the reaction MoH2(EtCp)2* → MoH2(EtCp)* + (EtCp)* on Mo(110) precovered with 9.1 O per nm², 1.75 nm² cell by harmonic transition-state theory on rev-vdW-DF2 (remark: this method missed its lab check on clean surfaces' barriers; may be too fast, as any rise to the separated fragments isn't counted) -> log10 of the unblocked reaction probability per gas-surface encounter at 300 °C (no blocking by the layer) 0.0